Simulation summary

trigonal Cu<sub>5</sub>Ni(10-10) slab [#164], film thickness 6.5 Å; DFT-r2SCAN; specific surface energy: 1.91 J m⁻²
tetragonal In<sub>2</sub>Ir(101) slab [#140], film thickness 4.3 Å; PET-OMat-S (machine-learned potential); specific surface energy: 0.74 J m⁻²
trigonal PdRh<sub>2</sub>(0001) slab [#164], film thickness 13.2 Å; MACE-MPA-0 (machine-learned potential); specific surface energy: 2.08 J m⁻²
Ba2Zn2O2SeTe [P3m1], (11-20) surface, 6.3 Å film; r2SCAN+D3(BJ)-ATM; specific surface energy: 0.56 J m⁻²
Sc6Ru5Co [Immm], (001) surface, 13.4 Å film; DFT-PBEsol; specific surface energy: 2.06 J m⁻²
trigonal Pt<sub>2</sub>Rh<sub>7</sub>(0001) slab [#162], film thickness 19.8 Å; PET-MAD-S 1.6 (machine-learned potential); specific surface energy: 2.43 J m⁻²
hexagonal Al<sub>2</sub>Zr<sub>6</sub>P(10-10) slab [#189], film thickness 13.0 Å; DFT-r2SCAN; specific surface energy: 2.00 J m⁻²
Ca2MgSe3 [Immm], (100) surface, 8.1 Å film; r2SCAN+D3(BJ)-ATM; specific surface energy: 0.96 J m⁻²
tetragonal GaMg<sub>8</sub>(001) slab [#139], film thickness 8.8 Å; SOGGA (remark: doubtful: it includes the strain energy of another functional's geometry); specific surface energy: 0.86 J m⁻²
rhombohedral SnInAu<sub>2</sub>(11-20) slab [#160], film thickness 5.9 Å; DFT-PBEsol; specific surface energy: 0.66 J m⁻²
tetragonal Ni<sub>2</sub>ZrGe<sub>3</sub>(001) slab [#139], film thickness 11.9 Å; SOGGA (remark: doubtful: it includes the strain energy of another functional's geometry); specific surface energy: 1.45 J m⁻²
tetragonal ReLa<sub>2</sub>O<sub>5</sub>(101) slab [#87], film thickness 9.9 Å; CHGNet 0.3.0 (machine-learned potential); specific surface energy: 0.81 J m⁻²
tetragonal AlMo(100) slab [#129], film thickness 9.6 Å; DFT-r2SCAN; specific surface energy: 2.71 J m⁻²
orthorhombic ordered In<sub>0.5</sub>Ga<sub>0.5</sub>P<sub>0.5</sub>Sb<sub>0.5</sub>(100) slab [#25], film thickness 10.5 Å; PET-OMAD-S (machine-learned potential); specific surface energy: 0.44 J m⁻²
ScRhCuAl [F-43m], (110) surface, 6.5 Å film; SevenNet-0 (machine-learned potential); specific surface energy: 1.25 J m⁻²
hexagonal Zn<sub>3</sub>PdPt<sub>2</sub>Zr<sub>3</sub>(10-10) slab [#189], film thickness 12.4 Å; DFT (LDA) (remark: doubtful: it includes the strain energy of another functional's geometry); specific surface energy: 2.50 J m⁻²